{"compound": "C", "space_group": "Fd-3m", "system": "S on C's site, neutral", "method": "HSE06 (partly with r2SCAN force constants) + T-matrix", "remark": "not checked against measurements; from a small supercell, whose images affect the defect strongly; the force constants are rough", "lowest resonant phonon-scattering frequency, sharp or broad, from the scattering phase shifts [THz]": 9.4}
{"compound": "diamond cubic elemental silicon", "system": "substitutional Cr atom, neutral, 2 unpaired electrons", "method": "r2SCAN + T-matrix", "remark": "not checked against measurements; leaves out scattering by the defect's spin or reorientation", "lowest resonant phonon-scattering frequency, sharp or broad, from the scattering phase shifts [THz]": 3.0}